Calculated properties

formula  symmetry  case  method  result
Fe2Pt7  P-31m  -  PBEsol+DMFT  largest persistent d-electron local moment in the paramagnet 2.822 μB; largest instantaneous d-shell magnetic moment 2.977 μB
Co4Rh5Zn  P4/mmm  -  PBEsol+DMFT  largest persistent d-electron local moment in the paramagnet 0.853 μB; largest instantaneous d-shell magnetic moment 1.697 μB; quasiparticle mass renormalization 1.966
MoWTl2O8  Cmmm  -  PBEsol+DMFT  largest persistent d-electron local moment in the paramagnet 0.757 μB; largest instantaneous d-shell magnetic moment 1.713 μB; quasiparticle mass renormalization 1.876
TiVPt14  Imm2  -  PBEsol+DMFT  largest persistent d-electron local moment in the paramagnet 0.766 μB; largest instantaneous d-shell magnetic moment 2.035 μB; quasiparticle mass renormalization 1.093
MgVSe2  C2/m  -  PBEsol+DMFT  largest persistent d-electron local moment in the paramagnet 2.975 μB; largest instantaneous d-shell magnetic moment 3.093 μB
SrRh2SiGe  P4/nmm  -  PBEsol+DMFT  largest persistent d-electron local moment in the paramagnet 0.044 μB; largest instantaneous d-shell magnetic moment 1.137 μB; quasiparticle mass renormalization 1.049
double perovskite Ba2LuRuO6  -  -  PBEsol+DMFT  largest persistent d-electron local moment in the paramagnet 2.348 μB; largest instantaneous d-shell magnetic moment 2.664 μB
HfTi2Mo2N5  R3m  -  PBEsol+DMFT  largest persistent d-electron local moment in the paramagnet 0.174 μB; largest instantaneous d-shell magnetic moment 1.680 μB; quasiparticle mass renormalization 1.171
CrSbS2  C2/m  -  PBEsol+DMFT  largest persistent d-electron local moment in the paramagnet 3.068 μB; largest instantaneous d-shell magnetic moment 3.293 μB
La3TiAl2O9  P-3m1  under 3 GPa pressure  PBEsol+DMFT  largest persistent d-electron local moment in the paramagnet 0.895 μB; largest instantaneous d-shell magnetic moment 1.361 μB
RhNi2Pt2  C2/m  -  PBEsol+DMFT  largest persistent d-electron local moment in the paramagnet 0.301 μB; largest instantaneous d-shell magnetic moment 1.269 μB; quasiparticle mass renormalization 1.546
CoIr2Al2  I4/mmm  -  PBEsol+DMFT  largest persistent d-electron local moment in the paramagnet 1.041 μB; largest instantaneous d-shell magnetic moment 1.705 μB; quasiparticle mass renormalization 1.951
HfVSn3S10  P3m1  -  PBEsol+DMFT  largest persistent d-electron local moment in the paramagnet 1.036 μB; largest instantaneous d-shell magnetic moment 1.916 μB; quasiparticle mass renormalization 1.980
RuSbP  Pmn21  -  PBEsol+DMFT  largest persistent d-electron local moment in the paramagnet 0.016 μB; largest instantaneous d-shell magnetic moment 1.414 μB
Co2AlSi2  P-3m1  -3% biaxial strain in the (0001) plane, other dimensions held  PBEsol+DMFT  largest persistent d-electron local moment in the paramagnet 0.032 μB; largest instantaneous d-shell magnetic moment 1.262 μB; quasiparticle mass renormalization 1.158
BaFeS2O8  P-3m1  +1.5% uniaxial strain along [0001], other dimensions held  PBEsol+DMFT  largest persistent d-electron local moment in the paramagnet 3.874 μB; largest instantaneous d-shell magnetic moment 3.890 μB
HfZr3Mo2Si4  Amm2  -2% biaxial strain in the (001) plane  PBEsol+DMFT  largest persistent d-electron local moment in the paramagnet 0.072 μB; largest instantaneous d-shell magnetic moment 1.733 μB; quasiparticle mass renormalization 1.058
TaRu  P4/mmm  under 12 GPa pressure  PBEsol+DMFT  largest persistent d-electron local moment in the paramagnet 0.088 μB; largest instantaneous d-shell magnetic moment 1.491 μB; quasiparticle mass renormalization 1.072
Ti3Pt12Cu  P4/mmm  constrained to the Mn3Pt12Cu lattice  PBEsol+DMFT  largest persistent d-electron local moment in the paramagnet 0.046 μB; largest instantaneous d-shell magnetic moment 1.559 μB; quasiparticle mass renormalization 1.014
Ta2AgCo3Ni2  Cmmm  -  PBEsol+DMFT  largest persistent d-electron local moment in the paramagnet 0.063 μB; largest instantaneous d-shell magnetic moment 1.426 μB; quasiparticle mass renormalization 1.148
ScMnGe  I4/mmm  -  PBEsol+DMFT  largest persistent d-electron local moment in the paramagnet 3.309 μB; largest instantaneous d-shell magnetic moment 3.523 μB
Co4Ni2Pd3  Immm  constrained to the Ir4Ni2Pd3 lattice  PBEsol+DMFT  largest persistent d-electron local moment in the paramagnet 1.836 μB; largest instantaneous d-shell magnetic moment 1.961 μB
RhCu3Ag2  Amm2  -  PBEsol+DMFT  largest persistent d-electron local moment in the paramagnet 0.095 μB; largest instantaneous d-shell magnetic moment 1.114 μB; quasiparticle mass renormalization 1.119
YMnPdGe2  I-4m2  -  PBEsol+DMFT  largest persistent d-electron local moment in the paramagnet 3.145 μB; largest instantaneous d-shell magnetic moment 3.378 μB
CoIrNi2Cu2  C2/m  constrained to the CoIrPt2Cu2 lattice  PBEsol+DMFT  largest persistent d-electron local moment in the paramagnet 1.629 μB; largest instantaneous d-shell magnetic moment 1.885 μB
FeIrPt6  I4/mmm  -  PBEsol+DMFT  largest persistent d-electron local moment in the paramagnet 2.823 μB; largest instantaneous d-shell magnetic moment 2.996 μB
TiSe (titanium monoselenide)  P63/mmc  -  PBEsol+DMFT  largest persistent d-electron local moment in the paramagnet 0.182 μB; largest instantaneous d-shell magnetic moment 1.651 μB; quasiparticle mass renormalization 1.292
MnN (manganese mononitride)  I4/mmm  under biaxial strain of +2% in the (100) plane  PBEsol+DMFT  largest persistent d-electron local moment in the paramagnet 3.492 μB; largest instantaneous d-shell magnetic moment 3.707 μB
Sc2IrRuCo4C2  I4/mmm  -  PBEsol+DMFT  largest persistent d-electron local moment in the paramagnet 0.333 μB; largest instantaneous d-shell magnetic moment 1.482 μB; quasiparticle mass renormalization 1.688
BaRhSeO6  P312  constrained to the BaRhTeO6 lattice  PBEsol+DMFT  largest persistent d-electron local moment in the paramagnet 0.790 μB; largest instantaneous d-shell magnetic moment 1.426 μB
Ti3Cu4  I4/mmm  -  PBEsol+DMFT  largest persistent d-electron local moment in the paramagnet 0.379 μB; largest instantaneous d-shell magnetic moment 1.698 μB; quasiparticle mass renormalization 1.337
LiMnZrS4  Imma  -  PBEsol+DMFT  largest persistent d-electron local moment in the paramagnet 4.047 μB; largest instantaneous d-shell magnetic moment 4.165 μB